We ran HSE06 on Ir8CoRu in P4/m and found that its average volume per atom is 13.6 Å^3/atom.